reaction HfH(cyclo[CCHCHCHCH])Cp(NH)* → Hf(cyclo[CCHCHCHCH])Cp(NH)* + H* on Hf/N-terminated HfN(100) by rev-vdW-DF2 => hafnium-hydrogen distance in the activated complex (bond being broken) 3.33 Å, absolute value of the transition-state imaginary frequency, frozen slab 215 cm⁻¹, Bader charge on the adsorbate in the transition state (net) -1.54 e, E_ZPE(TS) − E_ZPE(IS) -0.07 eV